[HSE06] CrAsSe (P213, No. 198), (001) surface plane, 9.0 Å thick film: maximum site-projected spin moment = 3.196 μB
[HISS] corundum-type V2O3, (11-20) surface plane, 9.5 Å thick film: maximum site-projected spin moment = 1.693 μB
[HISS] Na3CoO2 (P42/mnm, No. 136), (100) surface plane, 9.3 Å thick film: maximum site-projected spin moment = 1.864 μB
[GGA-PBEsol] Cs2MnSnTe4 (Fddd, No. 70), (001) surface plane, 19.0 Å thick film: maximum site-projected spin moment = 4.234 μB
[HSE06+D3(BJ)] Mo4ReS9Te (Cm, No. 8), ultrathin sheet, layer count 2: maximum site-projected spin moment = 0.592 μB
[r²SCAN] BaIrGeO6 (P312, No. 149), (11-20) surface plane, 10.2 Å thick film (remark: not the ground state; doubtful: differences from other cells or methods may come from unequal k-meshes, smearings or other settings): maximum site-projected spin moment = 1.257 μB
[rVV10] VSnPtS6 (Cm, No. 8), ultrathin sheet, 1 layer thick: maximum site-projected spin moment = 0.994 μB
[HSE06] NiPO4 (I41md, No. 109): maximum site-projected spin moment = 0.997 μB
[HLE17] HgFeC4N4S4 (I-4, No. 82): maximum site-projected spin moment = 3.570 μB
[LDA] ZrVI6 (P-31m, No. 162) (remark: not the ground state; doubtful: the moment doesn't fit the electron count, so bands are partly filled on this k-mesh): maximum site-projected spin moment = 2.210 μB
[r2SCAN+rVV10] CrPd2O6 (C2/m, No. 12), ultrathin sheet, 1 layer thick: maximum site-projected spin moment = 1.921 μB
[r²SCAN] Rb4K2Fe2O5 (Cm): maximum site-projected spin moment = 3.253 μB
[HISS] Ag2CrGaF8 (Cmmm, No. 65), (010) surface plane, 11.4 Å thick film: maximum site-projected spin moment = 2.578 μB
[r²SCAN] Cs3YF6 (P-1, No. 2), neutral V_{F} (site 3 of 3), 30 atoms/cell (remark: doubtful: the result may have an error that comes from the set-up or the analysis): maximum site-projected spin moment = 0.048 μB
[SCAN+rVV10] K2CuO2, thin film exposing the (110) face, thickness ≈ 11 Å, indices referred to the ordered cell, Hg substituted for the outermost Cu: maximum site-projected spin moment = 0.387 μB
[GGA-PBEsol] NiO (R-3m), Re substituting for Ni, 1 in 14 (remark: doubtful): maximum site-projected spin moment = 1.403 μB
[HSE06] BaCa3Sr2Fe2O12 (P-4, No. 81): maximum site-projected spin moment = 2.710 μB
[SOGGA] CuB2C8N8 (C2/m, No. 12), ultrathin sheet, layer count 2: maximum site-projected spin moment = 0.663 μB
[rev-vdW-DF2] RuInI6 (C2), sheet, 1 layer: maximum site-projected spin moment = 0.696 μB
[r2SCAN+rVV10] MnCoO4 (Imma, No. 74), (110) surface plane, 6.0 Å thick film: maximum site-projected spin moment = 2.623 μB
[LDA] MnPtSe4 (C2/m, No. 12) (remark: not the ground state; doubtful: the moment doesn't fit the electron count, so bands are partly filled on this k-mesh): maximum site-projected spin moment = 2.942 μB
[HISS] Sr2FeTaO6, (010) film, about 11 Å thick, with Se for the outermost O (remark: doubtful: the result may owe much to the strain of another method's geometry): maximum site-projected spin moment = 4.226 μB
[r²SCAN] CoNi2 (I41/amd), (001) surface, 5.2 Å film: maximum site-projected spin moment = 2.167 μB
[AK13] Cs3CuF6 (P-1, No. 2): maximum site-projected spin moment = 1.109 μB